## TaNb₂TiCo₈ in P3m1
PBEsol results
formation energy: -0.2 eV per atom